DFT results

CaAu2Sn7 (space group I4/mmm) by MS-B86bl (remark: doubtful: it includes the strain energy of another functional's geometry) → E_f -0.23 eV atom⁻¹